Computed values

A slab model of the (100) surface of Sc4SiPS2 (about 10 Å thick, with In for the outermost Sc) was studied in PBEsol (remark: doubtful), where its density of states within about 0.2 eV of the Fermi energy equals 0.206 states/eV per atom. Within DD-r2SCANH, substitutional Cr on the Sn site (CrSn) in Ruddlesden–Popper Sn2Ba3O7 (1 in 4) is found to have a total magnetization of the cell of 2 μ_B. A neutral In vacancy in Li2InAlSe4 (I-42m) (40-atom cell) was studied in r2SCAN, where its total magnetization of the cell equals 1 μ_B and its maximum spin magnetic moment on a single atom equals 0.269 μ_B. Within r2SCAN, substitutional Gd on the Ca site (GdCa) in fluorite CaF2 (1 in 8) (remark: doubtful) is found to have a total magnetization of the cell of 7.61 μ_B and a maximum spin magnetic moment on a single atom of 6.868 μ_B. Within HSE06, substitutional Mg on the K site (MgK) in CdKN3O6 (No. 146) (1 in 4) is found to have a computed width of the largest electronic gap close to E_F of 2.891 eV, a computed energy gap between occupied and unoccupied states of 0.559 eV, a total magnetization of the cell of 1 μ_B and a maximum spin magnetic moment on a single atom of 0.163 μ_B. Within PBEsol, the (010) face of PbCd2ZnSe4 (lead cadmium zinc selenide) (No. 8) (4.2 Å film) is found to have an ionization potential of 5.53 eV. a (010)-oriented K5H3F2 surface (No. 12) (7.7 Å film) was studied in PBEsol+D3, where its ionization potential equals 3.14 eV. Substitutional Hg on the Al site (HgAl) (site 1 of 2) in In5Al2Sb7 (indium aluminum antimonide) (No. 8) (1 in 6) was studied in r2SCAN+D3(BJ), where its substitution energy equals 0.88 eV. Ge substituting for As (8-fold site) in La2Ir4InAs3 (P-4m2) (1 in 12) was studied in r2SCAN, where its density of states within about 0.4 eV of the Fermi energy equals 0.478 states/eV per atom. Within HSE06, the (010) face of Au2Sn2Sb (gold tin antimonide) (No. 36) (18.8 Å film) (remark: doubtful: it includes the strain energy of another functional's geometry) is found to have a surface energy per unit area of 0.49 J/m^2. A neutral vacant O site (VO) (next to 2 Nb) in Ba3Nb2TiO9 (barium niobium titanium oxide) (No. 164) (30-atom cell, from the pure elements) was studied in SevenNet-0 (machine-learned potential), where its formation energy equals 5.84 eV. Within PBEsol, Mn4AlSnC2 (manganese aluminum tin carbide) (No. 187) (remark: not the ground state) is found to have a bulk elastic modulus of 167 GPa. Within r2SCAN, LaAg3Al (I4mm) is found to have a cell volume per atom of 22.0 Å³/atom. Within r2SCAN+SOC, a (001)-oriented intermetallic Pt6AuCu5 surface (No. 71) (11.6 Å film) (remark: doubtful: it includes the strain energy of another functional's geometry) is found to have a surface energy per unit area of 2.05 J/m^2. Within r2SCAN+rVV10, a neutral vacant Au site (VAu) (8-fold site) in intermetallic Sc4PtAu3 (No. 47) (32-atom cell) is found to have a density of states within about 0.4 eV of the Fermi energy of 0.672 states/eV per atom. a (100)-oriented intermetallic FeNi4 surface (No. 12) (3.6 Å film) was studied in PBEsol, where its average nearest-neighbor distance ⟨d_NN⟩ equals 2.359 Å, its geometric slab thickness excluding atomic radii equals 2.520 Å and its shortest interatomic contact equals 2.353 Å.